DFT results

- Si at the Σ27 (115)[1-10] symmetric tilt grain boundary in fcc Cu, substituting for Cu 0.3 Å from the boundary plane, one solute atom per 1.00 nm²: r²SCAN (remark: this method missed its lab check) segregation energy ΔE_seg from a bulk Cu substitutional site (negative if bound) -0.06 eV